Relaxed structures from a DFT study of the reaction H2O(g) + CH3* → OH* + CH4(g) (exchange with a surface group; the molecule's H atom bonds to the surface group's C atom, and the rest of the molecule stays on the surface) at a surface In atom on otherwise clean InN(11-20)

They can include metastable forms and reference structures, such as a clean host or a free molecule. Learned potentials proposed many of the starting structures, and made any amorphous part.

A slab (CH22In40N40O), relaxed in r2SCAN+rVV10 with the first 32 atoms held:
104
Lattice="12.2549 0 0 0 11.4112 0 0 0 25" pbc="T T F"
H 4.277 2.294 6
H 10.405 2.294 6
H 1.85 5.147 6
H 7.978 5.147 6
H 4.277 8 6
H 10.405 8 6
H 1.85 10.852 6
H 7.978 10.852 6
H 1.5 2.487 6.607
H 7.627 2.487 6.607
H 4.628 5.34 6.607
H 10.755 5.34 6.607
H 1.5 8.193 6.607
H 7.627 8.193 6.607
H 4.628 11.046 6.607
H 10.755 11.046 6.607
In 1.021 0 7.436
In 7.149 0 7.436
N 1.021 2.165 7.436
N 7.149 2.165 7.436
In 5.106 2.853 7.436
In 11.234 2.853 7.436
N 5.106 5.018 7.436
N 11.234 5.018 7.436
In 1.021 5.706 7.436
In 7.149 5.706 7.436
N 1.021 7.87 7.436
N 7.149 7.87 7.436
In 5.106 8.558 7.436
In 11.234 8.558 7.436
N 5.106 10.723 7.436
N 11.234 10.723 7.436
In 4.054 0.037 9.191
In 10.183 0.037 9.192
N 4.107 2.201 9.226
N 10.235 2.202 9.228
In 2.067 2.894 9.194
In 8.196 2.9 9.194
N 2.014 5.057 9.235
N 8.127 5.062 9.246
In 4.057 5.743 9.194
In 10.174 5.745 9.192
N 4.112 7.904 9.231
N 10.247 7.906 9.228
In 2.07 8.596 9.197
In 8.203 8.589 9.193
N 2.017 10.759 9.229
N 8.144 10.754 9.224
In 1.011 0.045 10.979
In 7.134 0.036 10.97
N 1.049 2.215 10.966
N 7.168 2.206 10.962
In 5.122 2.883 10.968
In 11.253 2.889 10.975
N 5.071 5.051 10.98
N 11.21 5.056 10.961
In 0.995 5.762 10.977
In 7.12 5.753 11.022
N 1.065 7.926 10.979
N 7.153 7.916 10.95
In 5.114 8.613 10.978
In 11.266 8.611 10.981
N 5.077 10.779 10.967
N 11.221 10.78 10.956
In 4.047 5.78 12.733
In 10.153 5.752 12.739
N 10.235 7.905 12.718
N 8.183 10.728 12.729
In 4.066 0.014 12.799
In 10.205 0.028 12.779
N 4.072 2.194 12.757
N 10.222 2.201 12.763
In 2.039 2.895 12.791
In 8.2 2.906 12.764
N 2.022 5.06 12.776
N 8.115 5.057 12.792
N 4.098 7.922 12.785
In 2.044 8.613 12.827
In 8.2 8.554 12.753
N 2.029 10.775 12.777
In 7.006 0.13 14.301
In 0.794 0.177 14.333
In 5.301 2.929 14.302
In 11.379 3.057 14.349
In 0.789 5.91 14.311
In 5.399 8.687 14.316
In 11.302 8.697 14.443
N 1.026 2.228 14.546
N 7.201 2.176 14.52
N 5.124 5.037 14.465
N 1.009 7.937 14.548
N 5.107 10.728 14.528
N 11.123 5.11 14.567
N 7.282 7.856 14.553
N 11.161 10.771 14.557
In 7.258 5.725 14.7
H 4.625 5.301 15.316
H 8.987 7.703 15.545
H 10.159 6.608 15.612
O 9.935 7.55 15.816
H 9.078 4.836 16.537
C 7.989 4.894 16.561
H 7.595 3.884 16.67
H 7.685 5.517 17.403

A slab (H18In40N40O), relaxed in r2SCAN+rVV10 with the first 32 atoms held:
99
Lattice="12.2549 0 0 0 11.4112 0 0 0 25" pbc="T T F"
H 4.277 2.294 6
H 10.405 2.294 6
H 1.85 5.147 6
H 7.978 5.147 6
H 4.277 8 6
H 10.405 8 6
H 1.85 10.852 6
H 7.978 10.852 6
H 1.5 2.487 6.607
H 7.627 2.487 6.607
H 4.628 5.34 6.607
H 10.755 5.34 6.607
H 1.5 8.193 6.607
H 7.627 8.193 6.607
H 4.628 11.046 6.607
H 10.755 11.046 6.607
In 1.021 0 7.436
In 7.149 0 7.436
N 1.021 2.165 7.436
N 7.149 2.165 7.436
In 5.106 2.853 7.436
In 11.234 2.853 7.436
N 5.106 5.018 7.436
N 11.234 5.018 7.436
In 1.021 5.706 7.436
In 7.149 5.706 7.436
N 1.021 7.87 7.436
N 7.149 7.87 7.436
In 5.106 8.558 7.436
In 11.234 8.558 7.436
N 5.106 10.723 7.436
N 11.234 10.723 7.436
In 4.052 0.036 9.189
In 10.185 0.033 9.192
N 4.11 2.202 9.229
N 10.238 2.197 9.227
In 2.064 2.892 9.197
In 8.205 2.889 9.194
N 2.013 5.054 9.238
N 8.14 5.052 9.235
In 4.049 5.747 9.191
In 10.188 5.751 9.197
N 4.107 7.905 9.23
N 10.239 7.909 9.224
In 2.061 8.595 9.201
In 8.202 8.593 9.198
N 2.017 10.758 9.227
N 8.14 10.758 9.229
N 11.219 10.762 10.943
In 1 0.044 10.976
In 7.133 0.046 10.972
N 1.048 2.215 10.968
N 7.175 2.217 10.976
In 5.133 2.902 10.957
In 11.247 2.891 10.979
N 5.087 5.07 10.983
N 11.197 5.054 10.966
In 0.987 5.741 10.993
In 7.137 5.764 10.974
N 1.041 7.903 10.959
N 7.145 7.924 10.967
In 5.102 8.614 10.979
In 11.247 8.593 10.999
N 5.081 10.781 10.965
N 4.082 2.227 12.745
N 10.222 2.152 12.745
In 4.025 5.778 12.722
N 10.211 7.908 12.725
N 2.041 10.751 12.745
N 8.171 10.753 12.744
In 4.047 0.051 12.764
In 2.033 2.888 12.802
In 8.223 2.877 12.783
N 8.148 5.039 12.772
N 2.03 5.053 12.795
In 10.203 5.766 12.8
N 4.04 7.92 12.768
In 1.965 8.595 12.819
In 8.205 8.597 12.765
In 10.229 11.393 12.785
In 0.815 0.083 14.343
In 7.021 0.149 14.331
In 5.308 2.896 14.307
In 11.443 2.938 14.323
In 5.224 8.799 14.303
In 0.787 5.909 14.361
In 7.132 5.954 14.36
N 5.17 5.028 14.487
N 11.212 4.96 14.479
N 0.949 7.943 14.546
N 7.117 7.989 14.543
N 11.175 10.726 14.547
N 5.074 10.842 14.537
N 1.093 2.131 14.554
N 7.224 2.208 14.567
In 11.164 8.611 14.633
H 4.681 5.334 15.33
O 9.833 7.629 15.833
H 8.968 8.059 15.758
